First-principles data

Q: What does rVV10 give for CrNbS4 in P-6m2 ((0001) plane strained biaxially by +2.4%) (remark: doubtful)?
A: The (0001) out-of-plane strain is -1.121 %.

Task: estimate the PBE+D3(BJ) result for Ga4PbTe7 in P-3m1 ((0001) plane strained biaxially by -3%).
Answer: (0001) out-of-plane strain 4.194 %

Task: estimate the PBEsol result for LuO3Sc in P3m1 ((0001) plane strained biaxially by +0.8%).
Answer: (0001) out-of-plane strain -0.923 %

Task: estimate the r2SCAN result for Ba2STe in R-3m (-0.75% biaxial strain in the (0001) plane).
Answer: (0001) out-of-plane strain 0.698 %

Task: estimate the PBE+D3(BJ) result for BeGeS3 in R3m ((0001) plane strained biaxially by -0.8%).
Answer: (0001) out-of-plane strain 0.303 %

Task: estimate the PBEsol result for GeSi5N8 in R-3m (+0.75% biaxial strain in the (0001) plane).
Answer: (0001) out-of-plane strain -0.191 %

Q: What does PBE give for Hf3N2 in R3m ((0001) plane strained biaxially by +0.75%)?
A: The (0001) out-of-plane strain is -0.518 %.

Q: What does PBEsol give for C2Na2Pd in P-3m1 ((0001) plane strained biaxially by +2.4%)?
A: The (0001) out-of-plane strain is -0.196 %.

Task: estimate the PBE result for In3Ga3Al2As8 in P3m1 (-1.2% biaxial strain in the (0001) plane).
Answer: (0001) out-of-plane strain 0.538 %

Task: estimate the PBEsol result for Si4Sn in R3m ((0001) plane strained biaxially by -1.2%).
Answer: (0001) out-of-plane strain 0.649 %

Q: What does rVV10 give for Ga4S2SeTe in P3m1 ((0001) plane strained biaxially by +1.5%)?
A: The (0001) out-of-plane strain is -1.110 %.

Q: What does PBEsol give for AlO3Y in R-3c ((0001) plane strained biaxially by -0.5%)?
A: The (0001) out-of-plane strain is 0.261 %.

Q: What does PBE give for Hf2N3Ti in P-3m1 ((0001) plane strained biaxially by +1.5%)?
A: The (0001) out-of-plane strain is -1.155 %.

Q: What does rev-vdW-DF2 give for hexagonal BN ((0001) plane strained biaxially by -1%)?
A: The (0001) out-of-plane strain is -0.161 %.

Task: estimate the PBE result for Al2CNTi4 in P-3m1 ((0001) plane strained biaxially by +2.25%).
Answer: (0001) out-of-plane strain -1.327 %

Task: estimate the PBEsol result for Mn5Si3 in P63/mcm (+1.5% biaxial strain in the (0001) plane).
Answer: (0001) out-of-plane strain -0.866 %

Q: What does r2SCAN give for Ru2Co2NiSi10 in R3m (+1% biaxial strain in the (0001) plane)?
A: The (0001) out-of-plane strain is -0.749 %.

Task: estimate the r2SCAN+D3(BJ) result for In2SSe in P-6m2 ((0001) plane strained biaxially by -1%).
Answer: (0001) out-of-plane strain 0.697 %

Task: estimate the PBE result for C5CrTi4 in R-3m ((0001) plane strained biaxially by -1.5%).
Answer: (0001) out-of-plane strain 0.879 %

Q: What does LDA give for InGa4N5 in R3m (-1.5% biaxial strain in the (0001) plane)?
A: The (0001) out-of-plane strain is 0.750 %.

Q: What does PBE give for Ga2NP in P3m1 ((0001) plane strained biaxially by -3%)?
A: The (0001) out-of-plane strain is 1.432 %.

Q: What does PBEsol give for rhombohedral Sb in R-3m ((0001) plane strained biaxially by +2.25%)?
A: The (0001) out-of-plane strain is -2.351 %.

Q: What does PBE+D3(BJ) give for InGa2AlSe4 in P3m1 (-1% biaxial strain in the (0001) plane)?
A: The (0001) out-of-plane strain is 0.573 %.

Task: estimate the LDA result for HfMoN2 in P-3m1 ((0001) plane strained biaxially by -1%).
Answer: (0001) out-of-plane strain 0.516 %